First-principles data

DFT-r2SCAN predicts that an O atom (bonded to 1 Ga and 3 Zn; 3.80 Å from the defect) at interstitial H (charge -1; as a hydroxyl; nearest metals Zn at 2.2 Å, Zn at 2.4 Å, In at 2.8 Å, Ga at 2.9 Å and Zn at 3.1 Å) in amorphous InGaZnO4 (remark: such values missed their lab check; a learned potential made the glass; metals trap two of the electrons, and in HSE06 such forms are almost never as stable as charge +1; includes a lasting rearrangement of the glass) has a ¹⁷O QCC (C_Q) of -2.85 MHz and a quadrupolar asymmetry parameter ηQ of 0.35.